Computed values

Formula  Symmetry  Case  Method  Remark  Substitutional energy [eV]
tetragonal Sc2AuAg3  P4mm, No. 99  gold-site gallium, 1/4 substitution  HSE06  doubtful  0.62
trigonal Nb3WCr8  P3m1, No. 156  niobium-site vanadium (next to 12 Cr, 3 Nb and 1 W), 1/9 substitution  r2SCAN+rVV10  doubtful: it includes the strain energy of another functional's geometry  0.28
monoclinic ordered W0.25Mo0.75Se1.25Te0.75  Pm, No. 6  tellurium-site bismuth (site 2 of 3), 1/6 substitution  r2SCAN+rVV10  -  1.46
orthorhombic lanthanum indate  -  lanthanum-site calcium, 1/8 substitution  PET-OMat-S (machine-learned potential)  -  2.83
trigonal Hf3STe5  P3m1, No. 156  tellurium-site selenium (site 5 of 5), 1/20 substitution  r2SCAN+D3(BJ)  -  -0.75
Ti5Ga2Sn  Fmmm  Al substituting for Sn, 1 in 4  OFR2  doubtful: it includes the strain energy of another functional's geometry  0.51
rhombohedral Ga7P3As4  R3, No. 146  arsenic-site bismuth (site 2 of 2), 1/8 substitution  HSE06  doubtful: it includes the strain energy of another functional's geometry  1.37
Al5Sb3Te3  Pm  Br substituting for Te (2-fold site), 1 in 9  PBEsol  doubtful  -0.20
Pt2In3  P-3m1  Mn substituting for Pt, 1 in 12  r2SCAN  -  1.65
antiperovskite Ca3SnO  -  tin-site arsenic, 1/8 substitution  r2SCAN+D3(BJ)-ATM  doubtful  -0.41
hexagonal ScGaAl  P-6m2, No. 187  scandium-site tantalum, 1/12 substitution  LDA  doubtful: it includes the strain energy of another functional's geometry  1.80
rhombohedral ordered Mg0.2Cd0.8Te  R3m, No. 160  tellurium-site selenium (site 5 of 5), 1/20 substitution  PBEsol  -  -0.38
NaGaCl4  P212121  K substituting for Na, 1 in 4  PBEsol  -  -0.55
tetragonal Ca2MgCu3As4  P-4m2, No. 115  copper-site zinc (4-fold site), 1/12 substitution  HSE06  doubtful  0.29
tetragonal SnHg3Se4  I-42m, No. 121  mercury-site gold (site 2 of 2), 1/12 substitution  PBEsol  -  0.44
monoclinic ordered In0.2Ga0.2Al0.6N  Cm, No. 8  nitrogen-site carbon (next to 2 Al, 1 Ga and 1 In), 1/15 substitution  HSE06  doubtful: it includes the strain energy of another functional's geometry  4.10